DFT results

ordered PbSe0.75Te0.25 (C2/m), +0.75% biaxial strain in the (100) plane by mBJ => calculated E_gap 0.85 eV
ordered Sn0.75Si0.25O2 (R-3), +1% uniaxial strain along [11-20] by MACE-MPA-0 (machine-learned potential) => ΔE vs. the undeformed cell 0.983 meV atom⁻¹, uniaxial tensile stress (negative in compression) 3.019 GPa